Simulation summary

* LaAmI6 [P-3], 2 + 2 superlattice: PBEsol (remark: doubtful) density of states within about 0.4 eV of the Fermi level 1.105 states/eV per atom, spin polarisation near the Fermi level 81.64 %
* CoMoAs2 [P63/mmc]: LDA density of states within about 0.4 eV of the Fermi level 0.480 states/eV per atom